When Ge (Fd-3m) is measured, the defect level above the valence band is 0.0102 eV (for Al, acceptor, ionization energy). When Ge (diamond, Fd-3m) is measured, the defect level above the valence band is 0.01 eV (for Al, acceptor). We ran HSE06 + a hydrogenic model with r2SCAN's band mass on an Al_Ge center in diamond-cubic Ge (remark: an unsure finite-size correction; spin-orbit coupling matters here, and is left out; this method missed its lab check) and found that its (0/-1) charge transition level above the VBM is 0.01 eV and its (0/-1) charge transition level below the CBM is 0.75 eV.
We ran HSE06 hybrid DFT on a Re_Ga center in InGaZnO4 [#10] (no cation disorder, net spin moment per supercell 2 μB in charge state +2 and 3 μB in charge state +1) and found that its (+2/+1) charge transition level above the VBM is 2.80 eV and its (+2/+1) charge transition level below the CBM is 0.22 eV.
We ran HSE06 hybrid DFT on Ga on Ge's site in GeSi3 [P-4m2] (an ordered alloy) (remark: may be too deep; this method missed its lab check) and found that its (0/-1) charge transition level above the VBM is 0.19 eV and its (0/-1) charge transition level below the CBM is 0.74 eV.
When the V_Ga–Mn_Ga complex in wurtzite GaN (total spin moment of 1 μB in the +2 charge state and 2 μB in the +1 charge state) is calculated with DD-r2SCAN (remark: the spin is unsure; may be a broken-symmetry spin state), the (+2/+1) charge transition level above the VBM is 0.86 eV and the (+2/+1) charge transition level below the CBM is 2.83 eV.
We ran HSE06 hybrid DFT on interstitial Ni in Pb2ZrTiO6 [R3m] (remark: a lower state may be missing; less sure for a partly filled d or f shell; the host's gap is unsure; this method missed its lab check) and found that its (+1/0) charge transition level above the VBM is 3.85 eV and its (+1/0) charge transition level below the CBM is 0.08 eV.
We ran HSE06 hybrid DFT on a B substitutional on Cu in dicopper oxide [Pn-3m, no. 224] (remark: spin-orbit coupling matters here, and is left out) and found that its (+1/0) charge transition level above the VBM is 0.49 eV and its (+1/0) charge transition level below the CBM is 1.54 eV.
When a Ti_i center in hawleyite (CdS) is calculated with G₀W₀@r2SCAN + r2SCAN relaxation energies (remark: a lower state may be missing; less sure for a partly filled d or f shell; an unsure finite-size correction; not converged with the cell's size; not checked against measurements), the (+4/+3) charge transition level above the VBM is 0.78 eV.
We ran HISS on a Te_O center in baddeleyite (ZrO2) (at the O site with 4 Zr neighbors (average distance 2.21 Å), spin moment 1 μB in the +5 charge state and 0 μB in the +4 charge state, with the +5 charge state in a metastable structure) (remark: it has rearranged away from the named sites; one charge is never the lowest (negative U); an unsure charge correction; this method missed its lab check) and found that its (+5/+4) charge transition level above the VBM is 1.25 eV and its (+5/+4) charge transition level below the CBM is 4.89 eV.
When the V_Si–Sn_Si complex in diamond cubic Si (lowest-energy configuration for each charge state) is calculated with r2SCAN meta-GGA (remark: the spin is unsure), the (+1/0) charge transition level above the VBM is 0.06 eV, the linear pressure coefficient of ε(+1/0) − E_VBM is -5 meV/GPa and the pressure coefficient of the depth of the (+1/0) charge transition level below the conduction band edge is -13 meV/GPa.
We ran HSE06 hybrid DFT on a Ca_Al center in α-Al2O3 [#167] (total spin moment of 3 μB in the +2 charge state and 2 μB in the +1 charge state) (remark: the spin is unsure) and found that its (+2/+1) charge transition level above the VBM is 0.28 eV and its (+2/+1) charge transition level below the CBM is 7.83 eV.
When a P_O center in monoclinic HfO2 (at the O site with 3 Hf neighbors (average distance 2.08 Å), spin moment 1 μB in the +2 charge state and 0 μB in the +1 charge state, with the +1 charge state in a metastable structure) is calculated with DD-r2SCAN (remark: it has rearranged away from the named sites; one charge is never the lowest (negative U)), the (+2/+1) charge transition level above the VBM is 3.12 eV and the (+2/+1) charge transition level below the CBM is 3.46 eV.
When a La_Si center in sinoite (Si2ON2) is calculated with DD-RSH-CAM (remark: the carriers may be the host's own; less sure for a partly filled d or f shell; a charge may not be stable; the host's gap may be too wide; this method missed its lab check), the (-1/-2) charge transition level above the VBM is 7.22 eV and the (-1/-2) charge transition level below the CBM is 0.89 eV.
We ran r2SCAN with HSE06 band edges on a Mo_i center in rhombohedral AlF3 (remark: a lower state may be missing; less sure for a partly filled d or f shell; an unsure finite-size correction; the carriers may be the host's own; a charge may not be stable; the host's gap may be too narrow) and found that its (+4/+3) charge transition level above the VBM is 0.87 eV and its (+4/+3) charge transition level below the CBM is 9.65 eV.
When an extra Ga atom in fluorosilicate glass (SiOF) with 7% F (averaged over the lowest-energy site in each cell) is calculated with r2SCAN+rVV10 on r2SCAN geometries (remark: not checked against measurements; the glass is a bond-switching model; inside a band), the (+3/+1) charge transition level above the VBM is -0.03 eV.
When C_S in free-standing monolayer 2H-WS2 under 4% biaxial tensile strain is calculated with dielectric-dependent range-separated hybrid r2SCAN (remark: such values missed their lab check), the (0/-1) charge transition level above the VBM is 1.46 eV, the (0/-1) charge transition level below the CBM is 0.45 eV and the (0/-1) charge transition level relative to the vacuum level is -4.71 eV.
When Zr on Ge's site in alpha-GeTe [R3m] is calculated with r2SCAN+rVV10 with HSE06 band edges (remark: not converged with the cell's size; spin-orbit coupling matters here, and is left out; less sure for a partly filled d or f shell; a charge may not be stable; this method missed its lab check), the (+2/+1) charge transition level above the VBM is 0.41 eV and the (+2/+1) charge transition level below the CBM is 0.30 eV.
We ran HSE06 hybrid DFT on interstitial Ni in ferroelectric LiNbO3 [R3c] (remark: a lower state may be missing; less sure for a partly filled d or f shell; a charge may not be stable; the host's gap is unsure; this method missed its lab check) and found that its (+1/0) charge transition level above the VBM is 4.54 eV and its (+1/0) charge transition level below the CBM is 0.69 eV.
We ran HSE06 hybrid DFT on CH on S's site in free-standing monolayer 1T-HfS2 (remark: the defect holds the carrier little better than the perfect sheet does; the carrier is lower when delocalised; such values missed their lab check) and found that its (+2/+1) charge transition level above the VBM is -0.62 eV, its (+2/+1) charge transition level below the CBM is 2.80 eV and its (+2/+1) charge transition level relative to the vacuum level is -7.67 eV.
We ran r2SCAN with HSE06 band edges on a Si_Zn center in zinc blende ZnSe [#216] (remark: a charge may not be stable; the host's gap may be too narrow) and found that its (+2/+1) charge transition level above the VBM is 1.68 eV, its (+2/+1) charge transition level below the CBM is 0.74 eV, its (+1/0) charge transition level above the VBM is 1.79 eV and its (+1/0) charge transition level below the CBM is 0.63 eV.
When a Rh_Si center in beta-Si3N4 (total spin moment of 1 μB in the -4 charge state and 0 μB in the -5 charge state) is calculated with HSE06 hybrid DFT (remark: an unsure charge correction), the (-4/-5) charge transition level above the VBM is 5.60 eV and the (-4/-5) charge transition level below the CBM is 0.17 eV.
We ran r2SCAN+rVV10 + spin-orbit coupling on Hf adatom on free-standing monolayer 2H-MoS2 (remark: the same atoms are lower as another defect; such values missed their lab check) and found that its (+2/+1) charge transition level above the VBM is -0.10 eV, its (+2/+1) charge transition level below the CBM is 1.83 eV, its (+2/+1) charge transition level relative to the vacuum level is -6.23 eV, its (+1/0) charge transition level above the VBM is 0.83 eV, its (+1/0) charge transition level below the CBM is 0.90 eV and its (+1/0) charge transition level relative to the vacuum level is -5.29 eV.
When interstitial O in amorphous In-Ga-Zn-O with an In:Ga:Zn atomic ratio of 2:1:3 (at a site where it rests at charge 0 as a peroxide ion, with O bonded to Ga at 1.91 Å, In at 2.38 Å, and O bonded to Zn at 2.01 Å, Zn at 2.02 Å, Zn at 2.15 Å) is calculated with r2SCAN meta-GGA (remark: a learned potential made the glass; not checked against measurements, and a related check on crystals missed; one site in one model; includes a lasting rearrangement of the glass), the (0/-2) charge transition level above the VBM is 0.37 eV.
When a Cu_Ga center in CuAu-ordered Ga0.5Al0.5As (alloy with ordered site occupancies) is calculated with DD-RSH-CAM (remark: may be too deep; less sure for a partly filled d or f shell; this method missed its lab check), the (0/-1) charge transition level above the VBM is 0.30 eV, the (0/-1) charge transition level below the CBM is 1.73 eV, the (-1/-2) charge transition level above the VBM is 1.10 eV and the (-1/-2) charge transition level below the CBM is 0.93 eV.
When a S_O center in bixbyite In2O3 [#206] (total spin moment of 1 μB in the +1 charge state and 0 μB in the 0 charge state) is calculated with DD-r2SCAN (remark: one charge is never the lowest (negative U)), the (+1/0) charge transition level above the VBM is 1.44 eV and the (+1/0) charge transition level below the CBM is 2.08 eV.